K₃GdF₆ in P2₁/c was studied in r2SCAN meta-GGA (remark: the magnetic order is undecided), where its magnetic moment equals 0.70 μ_B/atom. Rb2Te in P63/mmc was studied in HSE06 hybrid DFT, where its computed band gap Eg equals 2.18 eV. Measurements on Rb2Te (phase not stated) find a band gap of 3.3 eV. Within r2SCAN meta-GGA, CrB₃S₆ in P6₃/m is found to have a computed band gap Eg of 1.75 eV. niobium dioxyfluoride in P6/mmm was studied in r2SCAN meta-GGA, where its formation energy from the elements equals -2.94 eV/atom.